DFT results

orthorhombic Sn2AuCu4Ag (space group Amm2, No. 38), Zn(Ag), 1 out of 4 / HSEsol / DOS within ~0.4 eV of E_F: 0.210 states/eV per atom
trigonal PtMnBaO6 (space group P312, No. 149), Pt(Mn)[0], 54-site supercell / SCAN+rVV10 / net μ_spin per cell: 3 Bohr magnetons / largest on-site spin moment: 2.528 Bohr magnetons
wurtzite-stannite ZnCu2GeS4 (space group Pmn21, No. 31), Ir(Ge), 1 out of 4 / BLYP (remark: doubtful: the moment doesn't fit the electron count, so bands are partly filled on this k-mesh) / net μ_spin per cell: 0.631 Bohr magnetons / largest on-site spin moment: 0.259 Bohr magnetons
monoclinic InLa2CaO (space group P2/m, No. 10), Al(In), 1 out of 6 / DFT (PBEsol) / unit-cell edge length a: 4.829 Å / unit-cell edge length b: 5.010 Å / c-axis lattice parameter: 5.010 Å / mean distance between the dopant and its 12 nearest neighbours: 3.482 Å / relative variation of the volume per atom: -0.474 %